{"formula": "orthorhombic Zr2Si", "sg": "No. 62", "case": "biaxially strained by +1.2% in the (001) plane", "xc": "DFT-r2SCAN", "lattice constant a [Å]": 7.193, "lattice constant b [Å]": 3.933, "lattice constant c [Å]": 8.543, "density [g/cm³]": 5.786, "mean distance to the nearest neighbour [Å]": 2.764, "shortest distance from Zr to its first shell of neighbours [Å]": 2.718, "expt.": "unstrained Zr2Si (C16, I4/mcm): density 6 g/cm³"}
{"formula": "La4PdAg3", "sg": "Pmm2", "case": "-0.75% biaxial strain in the (001) plane", "xc": "DFT-r2SCAN", "longest distance from La to its first shell of neighbours [Å]": 3.431, "strain normal to the (001) plane [%]": 1.093}
{"formula": "monoclinic In3GaPAs3", "sg": "No. 8", "case": "biaxially strained by +2% in the (001) plane", "xc": "SevenNet-0 (machine-learned potential)", "energy relative to the unstrained cell [meV/atom]": 5.083, "mean in-plane stress, positive in tension [GPa]": 1.467}
{"formula": "Pb2HgSeTe2", "sg": "I4/mmm", "xc": "DFT-r2SCAN", "density of states within about 0.2 eV of the Fermi level [states/eV per atom]": 0.170}
{"formula": "C18H8B2N4O4", "sg": "P-1", "case": "at 2 GPa", "xc": "HSE06+D3(BJ)", "remark": "doubtful", "hole mass (harmonic mean over directions) [m_e]": 0.958}
{"formula": "tetragonal WNi2", "sg": "No. 139", "xc": "WC", "formation energy [eV/atom]": -0.03}
{"formula": "TaPd5Zn4", "sg": "P4/mmm", "xc": "r2SCAN-L", "volume [Å³/atom]": 14.7}
{"formula": "trigonal SnSeO", "sg": "No. 144", "case": "(0001)-plane biaxial strain: +1%, cell clamped out of plane", "xc": "DFT (LDA)", "hole mass (harmonic mean over directions) [m_e]": 1.311}
{"formula": "rhombohedral MoSbF6", "sg": "No. 148", "case": "constrained to the MoBiF6 lattice", "xc": "DFT-HSE06", "net magnetic moment [μB/atom]": 0.38}
{"formula": "tetragonal Hg4GeSTe4", "sg": "No. 107", "xc": "DFT-HSE06", "density of states within about 0.2 eV of the Fermi level [states/eV per atom]": 0.300}
{"formula": "cubic Sn3P4", "sg": "No. 215", "case": "biaxially strained by +1.6% in the (111) plane", "xc": "DFT (LDA)", "volume [Å³/atom]": 24.5}
{"formula": "tetragonal LaPtPb2Si", "sg": "No. 107", "xc": "PET-OMat-S (machine-learned potential)", "volume [Å³/atom]": 25.2}
{"formula": "orthorhombic Ba3Fe2O5", "sg": "No. 71", "xc": "DFT-HSE06", "net magnetic moment [μB/atom]": 0.80}
{"formula": "L10 TiAl", "xc": "SCAN+rVV10", "density of states within about 0.2 eV of the Fermi level [states/eV per atom]": 0.760, "mean Fermi velocity [10⁵ m/s]": 4.166}
{"formula": "monoclinic HfTiNb2Si8", "sg": "No. 3", "xc": "rev-vdW-DF2", "calculated band gap [eV]": 0.00}
{"formula": "rhombohedral BaPt4O8", "sg": "No. 166", "xc": "r2SCAN-L", "remark": "doubtful: a missing or small moment may come from starting with too little spin, or none", "density of states within about 0.4 eV of the Fermi level [states/eV per atom]": 0.652}
{"formula": "tetragonal Ta2RhAuCo2Cd2", "sg": "No. 115", "case": "(110)-plane biaxial strain: +3%, cell clamped out of plane", "xc": "DFT-PBEsol", "density of states within about 0.4 eV of the Fermi level [states/eV per atom]": 0.674, "spin polarisation near the Fermi level [%]": -1.16, "largest spin moment on one atom [μB]": 1.131, "energy relative to the unstrained cell [meV/atom]": 34.66, "mean in-plane stress, positive in tension [GPa]": 11.55}
{"formula": "triclinic Hg3GeO4", "sg": "No. 1", "xc": "r2SCAN+D3(BJ)", "mean electron effective mass [m_e]": 0.58}
{"formula": "rhombohedral Ca2Pd3Ga", "sg": "No. 166", "xc": "DFT-r2SCAN", "formation energy [eV/atom]": -0.81}
{"formula": "monoclinic CsK2TlCl4", "sg": "No. 10", "case": "biaxially strained by +0.5% in the (010) plane", "xc": "DFT (LDA)", "calculated smallest direct gap [eV]": 3.851}
{"formula": "monoclinic NiPtTe10", "sg": "No. 12", "case": "(001)-plane biaxial strain: +2%, cell clamped out of plane", "xc": "DFT-r2SCAN", "density of states within about 0.4 eV of the Fermi level [states/eV per atom]": 0.401, "energy relative to the unstrained cell [meV/atom]": 7.461, "mean in-plane stress, positive in tension [GPa]": 1.891}
{"formula": "cubic Cu3NiTe4", "sg": "No. 215", "case": "constrained to the Cu3ZnTe4 lattice", "xc": "r2SCAN+rVV10", "calculated band gap [eV]": 0.00}
{"formula": "trigonal Hg5ZnSe3Te3", "sg": "No. 156", "xc": "Stillinger-Weber (force field)", "volume [Å³/atom]": 29.9}
{"formula": "tetragonal NaTl2TaSe4", "sg": "No. 121", "xc": "rVV10", "remark": "doubtful", "hole mass (harmonic mean over directions) [m_e]": 0.466}